Computed values

According to HSE06+rVV10 on r2SCAN+rVV10 geometries, single Cd atom on free-standing ML 1H-WS2 with a pair of nearest-neighbour vacant S columns (remark: the same calculation in r2SCAN+rVV10 missed its lab check) has a binding energy at the most stable site, relative to the free atom (positive = bound) of 0.89 eV, a saddle-point energy for passing through, measured from the free-atom limit of 2.29 eV, an energy of the lowest-energy site referenced to the adatom on the pristine sheet of -0.67 eV and an energy at the top of the pass-through path measured from the adatom state on the pristine monolayer of 2.51 eV. According to HSE06+rVV10 on r2SCAN+rVV10 geometries, single Pt atom on suspended 1H-MoS2 monolayer with a nearest opposite-face pair of S vacancies at 2% biaxial tension (remark: the same calculation in r2SCAN+rVV10 missed its lab check) has a binding energy at the most stable site, relative to the free atom (positive = bound) of 5.62 eV and an energy of the lowest-energy site referenced to the adatom on the pristine sheet of -2.60 eV. According to HSE06+rVV10 on r2SCAN+rVV10 geometries, one zirconium atom on an unsupported 1H-MoTe2 monolayer with a pair of tellurium vacancies stacked directly above one another in the two faces (remark: the same calculation in r2SCAN+rVV10 missed its lab check; at its deepest site the atom has taken the place of one Mo, which it pushed off) has a binding energy at the most stable site, relative to the free atom (positive = bound) of 7.36 eV and an energy of the lowest-energy site referenced to the adatom on the pristine sheet of -4.77 eV. According to HSE06+rVV10 on r2SCAN+rVV10 geometries, single Hf atom on free-standing ML 1T-TiS2 with a top-bottom S vacancy pair at the shortest possible separation (remark: the same calculation in r2SCAN+rVV10 missed its lab check; the empty opening is metastable; at its deepest site the atom has taken the place of one Ti, which it pushed off; a lower state that displaces an atom of the sheet isn't counted) has a binding energy at the most stable site, relative to the free atom (positive = bound) of 7.47 eV and an energy of the lowest-energy site referenced to the adatom on the pristine sheet of -1.30 eV. According to HSE06-D3(BJ) on r2SCAN+rVV10 geometries, a single S atom on free-standing graphene with a six-atom, one-ring hole whose 6 edge atoms are each terminated by one H (remark: barely checked against measurements; a lower state that displaces an atom of the sheet isn't counted) has a binding energy at the most stable site (relative to the free atom, positive if bound) of 1.47 eV and a deepest-site energy referenced to an adatom on the defect-free sheet of -0.93 eV. According to RPBE-D3(0) on r2SCAN+rVV10 geometries, one Br atom on free-standing monolayer 1H-WS2 with two S vacancies, one in each face and as close as they can be (remark: barely checked against measurements) has a binding energy at the most stable site (relative to the free atom, positive if bound) of 2.25 eV, an E_ads(½ Br2) at the deepest site of -1.14 eV and a deepest-site energy referenced to an adatom on the defect-free sheet of -1.54 eV. According to RPBE on rescaled r2SCAN geometries, the Al-N pair (Al on Ru's site and interstitial N) in Ru (P63/mmc) (96-site supercell, 4.53 Å apart, sharing 1 host neighbour, N beside 6 Ru) (remark: not checked against measurements; the interaction reaches far, so further shells and periodic images may matter; may not be converged with the k-mesh) has an E_bind (> 0 attractive, < 0 repulsive) of 0.060 eV. According to RPBE on r2SCAN+rVV10 geometries, single Sr atom on free-standing ML 1H-WS2 with a pair of nearest-neighbour vacant S columns (remark: the same calculation in r2SCAN+rVV10 missed its lab check) has a binding energy at the most stable site, relative to the free atom (positive = bound) of 2.98 eV, a saddle-point energy for passing through, measured from the free-atom limit of 2.63 eV, an energy of the lowest-energy site referenced to the adatom on the pristine sheet of -2.75 eV and an energy at the top of the pass-through path measured from the adatom state on the pristine monolayer of 2.86 eV. According to r2SCAN+rVV10, single W atom on free-standing ML 1H-MoS2 with a pair of nearest-neighbour vacant S columns (remark: this method missed its lab check; at its deepest site the atom has taken the place of one Mo, which it pushed off) has a binding energy at the most stable site, relative to the free atom (positive = bound) of 6.55 eV, an energy relative to bulk W at its deepest site of 1.81 eV and an energy of the lowest-energy site referenced to the adatom on the pristine sheet of -4.62 eV. At the r2SCAN level, the defect pair of ruthenium and off-center oxygen, each replacing one iridium atom, in Ir (Fm-3m) (108-site supercell, 2.96 Å apart, on lattice sites 2.72 Å apart, sharing 1 host neighbour, O beside 3 Ir) (remark: this method missed its lab check on indium's pairs in Cu and Ag; may include binding to the vacancy beside O) shows an E_bind (> 0 attractive, < 0 repulsive) of -0.111 eV. At the r2SCAN+rVV10 level, a single Si atom on free-standing nanoporous graphene (one hexagon of six C atoms removed, 6 pore-edge atoms substituted by O) (remark: barely checked against measurements) shows a binding energy at the most stable site (relative to the free atom, positive if bound) of 2.78 eV. At the r2SCAN level, the Cu_Ru-C_i pair in AlRu (Pm-3m) (CsCl type structure, 108-site supercell, 2.25 Å apart, sharing 4 host neighbours, C beside 2 Al and 3 Ru) (remark: not checked against measurements) shows an E_bind (> 0 attractive, < 0 repulsive) of -0.359 eV. At the rev-vdW-DF2 on r2SCAN+rVV10 geometries level, one N atom on suspended monolayer hexagonal BN with a hexavacancy of one ring (remark: barely checked against measurements) shows a binding energy at the most stable site (relative to the free atom, positive if bound) of 5.12 eV, an E_ads(½ N2) at the deepest site of -0.01 eV and a deepest-site energy referenced to an adatom on the defect-free sheet of -4.61 eV. According to r2SCAN, the substitutional Ta-S pair (both on Cu sites) in Cu (Fm-3m) (108-site supercell) (remark: this method missed its lab check on indium's pairs in Cu and Ag; the interaction reaches far, so further shells and periodic images may matter) has an Eb of the most stable configuration found (Eb > 0 for attraction) of 0.286 eV. At the r2SCAN+rVV10 level, one Y atom on free-standing graphene with a six-atom hole (one ring) whose 6 rim atoms each carry one F (remark: this method missed its lab check; a lower state that displaces an atom of the sheet isn't counted) shows a binding energy at the most stable site, relative to the free atom (positive = bound) of 2.34 eV, an energy relative to bulk Y at its deepest site of 1.99 eV and an energy of the lowest-energy site referenced to the adatom on the pristine sheet of -0.59 eV. According to r2SCAN, the substitutional Ru-S pair (both on Mo sites) in Mo (Im-3m) (108-site supercell, 2.44 Å apart, on lattice sites 2.73 Å apart, sharing 3 host neighbours) (remark: this method missed its lab check on indium's pairs in Cu and Ag) has an E_bind (> 0 attractive, < 0 repulsive) of 0.359 eV. At the HSE06-D3(BJ) on r2SCAN+rVV10 geometries level, a lone B atom on free-standing monolayer h-BN with a four-atom defect hole consisting of one N site and its three neighbouring sites (remark: barely checked against measurements) shows a binding energy at the most stable site (relative to the free atom, positive if bound) of 11.39 eV and a deepest-site energy referenced to an adatom on the defect-free sheet of -10.80 eV. According to RPBE on rescaled r2SCAN geometries, the pair of off-center substitutional F atoms on Al sites in Al (Fm-3m) (108-site supercell, 2.27 Å apart, on lattice sites 3.99 Å apart, sharing 2 host neighbours, each F beside 3 Al) (remark: the same calculation in r2SCAN missed its lab check on indium's pairs in Cu and Ag; may include binding to the vacancy beside F; the interaction reaches far, so further shells and periodic images may matter) has an E_bind (> 0 attractive, < 0 repulsive) of 0.344 eV. According to rev-vdW-DF2 on r2SCAN+rVV10 geometries, one Ta atom on free-standing monolayer 1H-MoTe2 with O in place of one Te of the upper face (remark: the same calculation in r2SCAN+rVV10 missed its lab check) has a binding energy at the most stable site, relative to the free atom (positive = bound) of 6.64 eV and an energy of the lowest-energy site referenced to the adatom on the pristine sheet of -4.42 eV. According to r2SCAN, the Ru_Co-O_i pair in Co (Fm-3m) (108-site supercell, 3.07 Å apart, sharing 3 host neighbours, O beside 6 Co, parallel moments) (remark: not checked against measurements; r2SCAN overstates cobalt's moment) has an E_bind (> 0 attractive, < 0 repulsive) of 0.005 eV. According to PBEsol on rescaled r2SCAN geometries, the F-O pair (F off-centre on a vacant Ni site and O off-centre on a vacant Ni site) in NiAl (Pm-3m) (CsCl type structure, 108-site supercell) (remark: not checked against measurements; may include binding to the vacancies beside the guests; the two sharing one site, which wasn't tried, may be lower; the interaction reaches far, so further shells and periodic images may matter) has an Eb of the most stable configuration found (Eb > 0 for attraction) of 1.050 eV. According to r2SCAN, the Al-O pair (Al on W's site and interstitial O) in W (Im-3m) (108-site supercell, 4.78 Å apart, sharing 1 host neighbour, O beside 4 W) (remark: not checked against measurements; the interaction reaches far, so further shells and periodic images may matter) has an E_bind (> 0 attractive, < 0 repulsive) of 0.266 eV. At the rev-vdW-DF2 on r2SCAN+rVV10 geometries level, single C atom on free-standing 1H-WS2 (monolayer), two S vacancies, one per face, at the shortest possible distance (remark: barely checked against measurements) shows a binding energy at the most stable site (relative to the free atom, positive if bound) of 7.98 eV and a deepest-site energy referenced to an adatom on the defect-free sheet of -6.13 eV. According to RPBE on r2SCAN+rVV10 geometries, one Zn atom on free-standing monolayer 1H-MoTe2 with two Te vacancies, one in each face and as close as they can be (remark: the same calculation in r2SCAN+rVV10 missed its lab check; at its deepest site the atom has taken the place of one Mo, which it pushed off) has a binding energy at the most stable site, relative to the free atom (positive = bound) of -0.06 eV and an energy of the lowest-energy site referenced to the adatom on the pristine sheet of -0.07 eV. According to RPBE on rescaled r2SCAN geometries, the Ge-C pair (Ge on Si's site and C off-centre on a vacant Ni site) in NiSi (Pnma) (MnP type structure, 96-site supercell, 2.39 Å apart, on lattice sites 2.36 Å apart, sharing no host neighbours, C beside 3 Si and 1 Ni) (remark: not checked against measurements; may include binding to the vacancy beside C) has an E_bind (> 0 attractive, < 0 repulsive) of 0.042 eV. According to r2SCAN+rVV10, one Cs atom on free-standing pristine monolayer InSe (remark: this method missed its lab check; may not be converged) has a binding energy at the most stable site, relative to the free atom (positive = bound) of 1.88 eV, a saddle-point energy for passing through, measured from the free-atom limit of 1.28 eV, an energy relative to bulk Cs at its deepest site of -1.10 eV and a saddle-point energy for Cs permeation through the sheet, relative to bulk Cs of 2.06 eV. At the RPBE on r2SCAN+rVV10 geometries level, one Sr atom on free-standing pristine monolayer 1T-HfS2 (remark: the same calculation in r2SCAN+rVV10 missed its lab check) shows a binding energy at the most stable site, relative to the free atom (positive = bound) of 2.90 eV. At the r2SCAN+rVV10 level, one Cd atom on free-standing monolayer 1H-WSe2 with O in place of one Se of the upper face (remark: this method missed its lab check) shows a binding energy at the most stable site, relative to the free atom (positive = bound) of 0.45 eV, a saddle-point energy for passing through, measured from the free-atom limit of 5.26 eV, an energy relative to bulk Cd at its deepest site of 0.88 eV, a saddle-point energy for Cd permeation through the sheet, relative to bulk Cd of 6.59 eV, an energy of the lowest-energy site referenced to the adatom on the pristine sheet of -0.22 eV and an energy at the top of the pass-through path measured from the adatom state on the pristine monolayer of 5.49 eV. At the rev-vdW-DF2 on r2SCAN+rVV10 geometries level, one V atom on free-standing monolayer 1H-MoSe2 with one Mo vacancy (remark: the same calculation in r2SCAN+rVV10 missed its lab check) shows a binding energy at the most stable site, relative to the free atom (positive = bound) of 11.22 eV, a saddle-point energy for passing through, measured from the free-atom limit of -5.16 eV, an energy of the lowest-energy site referenced to the adatom on the pristine sheet of -9.05 eV and an energy at the top of the pass-through path measured from the adatom state on the pristine monolayer of -3.00 eV. At the rev-vdW-DF2 on r2SCAN+rVV10 geometries level, a single Ag adatom on free-standing pristine monolayer 1H-MoS2 under 2% biaxial tensile strain (remark: the same calculation in r2SCAN+rVV10 missed its lab check) shows a binding energy at the most stable site, relative to the free atom (positive = bound) of 0.67 eV. At the r2SCAN+rVV10 level, one Bi atom on free-standing pristine monolayer 1T-SnS2 (remark: this method missed its lab check; may not be converged; a lower state that displaces an atom of the sheet isn't counted) shows a binding energy at the most stable site, relative to the free atom (positive = bound) of 0.74 eV and an energy relative to bulk Bi at its deepest site of 1.81 eV. According to r2SCAN+rVV10, one P atom on a free-standing h-BN sheet one atomic layer thick with a hole made by removing one six-membered ring, its 6 edge atoms each bearing a single H (remark: barely checked against measurements; a lower state that displaces an atom of the sheet isn't counted) has a binding energy at the most stable site (relative to the free atom, positive if bound) of 0.41 eV and a deepest-site energy referenced to an adatom on the defect-free sheet of -0.27 eV.